Computed values

According to rev-vdW-DF2, inward diffusive transport of Cl at the mixed Ni–Si termination of NiSi(111) (axes b < a < c, 1.3 Cl atoms/nm², from its most stable site on the surface to that 2.15 to 4.3 Å deep) (remark: not checked against measurements; a whole plane shifted sideways, so it may depend on the slab's size; rough, as the saddle is mainly a motion of other atoms; the saddle leads to a state with a displaced host atom) has a rate prefactor (300 °C) of 9e+11 s⁻¹.